{"compound": "Y3Al4Ge2", "space_group": "C2/m", "method": "r2SCAN", "Ge 4p orbital occupancy per atom": 3.1, "occupied Ge 4p band centre relative to E_F [eV]": -3.46}
{"compound": "La5Ir2Ag", "space_group": "I4/mcm", "method": "r2SCAN", "La 5d orbital occupancy per atom": 2.2, "occupied La 5d band centre relative to E_F [eV]": -1.98, "La 4f orbital occupancy per atom": 0.2, "occupied La 4f band centre relative to E_F [eV]": -1.89, "Ir 5d orbital occupancy per atom": 7.9, "occupied Ir 5d band centre relative to E_F [eV]": -2.73}
{"compound": "HfNb2Si2", "space_group": "P4/mbm", "method": "r2SCAN", "Hf 5d orbital occupancy per atom": 3.0, "occupied Hf 5d band centre relative to E_F [eV]": -2.53, "Nb 4d orbital occupancy per atom": 4.5, "occupied Nb 4d band centre relative to E_F [eV]": -2.70, "Si 3p orbital occupancy per atom": 2.8, "occupied Si 3p band centre relative to E_F [eV]": -4.06}
{"compound": "LaPd8Au4", "space_group": "I4/mmm", "method": "r2SCAN", "Au 5d orbital occupancy per atom": 9.7, "occupied Au 5d band centre relative to E_F [eV]": -4.32}